formula, space group, system, theory, result
Y6Al2O(111) slab, Fm-3m, 10.9 Å slab, r²SCAN, mean distance to the closest neighbouring atom 2.584 Å; geometric slab thickness excluding atomic radii 8.452 Å; shortest nearest-neighbor distance 2.360 Å
SrRuIrSi2(100) slab, I-4m2, 10.4 Å slab, HSEsol, D(E) averaged from about 0.2 eV below to about 0.2 eV above EF 0.380 states/eV per atom